With rev-vdW-DF2, we obtain for the band of the bend of SiH bonded to three Si (the higher in wavenumber of 2 such; one mode per cell) at the reacting site after the step BH3(g) → BH2* + H* (at neighbouring atoms of two dimers in one row (bare Si and bare Si)) on otherwise H-terminated Si(001)-2×1 (cell area 2.4 nm²) (remark: the product may have lower forms) a harmonic frequency of 652 cm-1.
With PBEsol ΔSCF on r2SCAN+rVV10 geometries, we obtain for a C atom (bonded to 3 H and C) of intact adsorbed acetic acid on clean Pd(111) (adsorption density 0.95 nm⁻²) (remark: not checked against measurements; the hole is probably overscreened in this small cell; a charge-transfer final state, so the main line may lie higher) a vacuum-referenced C 1s binding-energy shift (work function of the adsorbate-free surface added) vs. gas-phase AcOH (C bonded to 3 H and C) of -0.63 eV.
Calculations on a surface Hf atom (bonded to 6 O, and to N of the adsorbate; 2.9 Å below the adsorbate-free surface's top heavy atom) beside intact adsorbed Mo(NMe2)4 on a-HfO2 functionalized with OH at 6.7 groups/nm² (adsorption density 0.84 nm⁻²) with PBEsol ΔSCF on r2SCAN+rVV10 geometries (remark: its lab check passed, but had no case like this; one small patch, and a learned potential made the glass; a lower magnetic state wasn't used; its calibration, in a metal, may not carry over; at best metastable, as a reacted form is lower; less sure, as electrons probably drifted into a level that the hole pulls down; less sure for a transition metal in a compound) yield a Hf 4f7/2 binding energy (referenced to the vacuum level of the adsorbate-free surface, calibrated to one measured line) of 20.42 eV.
With LAK on r2SCAN geometries, we obtain for an O atom (bonded to 3 Ga; 2.78 Å from the defect) at an O vacancy holding one H (charge -1; as H on metal; the missing O was bonded to 3 Ga; nearest metals Ga at 1.8 Å, Ga at 1.8 Å, Ga at 2.0 Å, Ga at 3.3 Å and Ga at 3.6 Å) in amorphous oxide of In and Ga in the atomic ratio 1:5 (remark: such values missed their lab check; a learned potential made the glass; metals trap two of the electrons, and in HSE06 such forms are almost never as stable as charge +1) an electric quadrupole coupling constant C_Q of the O-17 nucleus of 4.40 MHz.
Calculations on an O atom (bonded to 3 In and 1 Ga at 1.88 to 2.34 Å) in amorphous In-Ga-Zn-O (In:Ga:Zn = 5:1:6) (no defects, quench #7) with r2SCAN with semicore states (remark: such values missed their lab check; a learned potential made the glass) yield an electric quadrupole coupling constant C_Q of the O-17 nucleus of 3.56 MHz.
With r2SCAN meta-GGA, we obtain for a Zn atom (bonded to 5 O; to 4 O without the defect; 3.57 Å from the defect) at an O vacancy with one H 2.0 Å away (charge -1; as H on metal; the missing O was bonded to 3 In and 1 Zn; the metals nearest to the vacant site are Zn at 1.5 Å, In at 2.0 Å, In at 2.3 Å, In at 2.8 Å and In at 3.0 Å) in amorphous oxide of In and Zn in the atomic ratio 1:1 (remark: such values missed their lab check; a learned potential made the glass; it may ionize in a larger cell; metals trap two of the electrons, and in HSE06 such forms are almost never as stable as charge +1) a ⁶⁷Zn NQCC (C_Q) of -7.7 MHz and an EFG asymmetry parameter η of 0.80.
Calculations on pyridine adsorbed on Pt(111), with a quarter layer of O in fcc hollows (2×2) (coverage 0.94 × 10¹⁴ cm⁻², molecular state) with r2SCAN+rVV10 (remark: at best metastable, as a reacted form is lower in r2SCAN+rVV10) yield an E_def(surface) of 0.19 eV, an energy cost of distorting the adsorbate from its free geometry to its adsorbed geometry of 0.03 eV, an adsorbate-surface interaction energy relative to the deformed fragments of -1.67 eV and a non-local dispersion part of the adsorption energy of -0.45 eV.
Calculations on one impact of a neutral 50 eV Ar atom on molybdenum (110) with 0.5 monolayer of adsorbed oxygen in threefold hollow sites, forming a (2×1) superstructure (normal-incidence trajectory, lateral offset 0.72 Å from O (1.1 Å above top) and 0.97 Å from Mo (0.1 Å below top), T = 0 K) with r2SCAN meta-GGA (remark: not checked against measurements; one trajectory, not a mean) yield a permanent energy change of the relaxed substrate and any sputtered or scattered species at rest, referenced to the unbombarded substrate and free projectile of 0.58 eV.